{"formula": "amorphous InGaZnO4", "case": "O atom (neighbours Ga at 2.03 Å (which has 4 O), Zn at 2.04 Å (4 O), In at 2.09 Å (6 O), Zn at 2.11 Å (4 O); 3.61 Å from the defect) at interstitial H (charge -1; as H on metal; nearest metals Zn at 1.7 Å, In at 2.1 Å, Zn at 2.9 Å, Ga at 3.0 Å and In at 3.2 Å)", "xc": "HSE06 ΔSCF on r²SCAN geometries", "remark": "not checked against measurements; a learned potential made the glass; usually not the lowest form at this charge; includes a lasting rearrangement of the glass; without the cell's charged background, about 0.2 eV higher per unit of positive charge", "O 1s core-level shift (CLS) from the mean O binding energy in the pristine film [eV]": 0.85}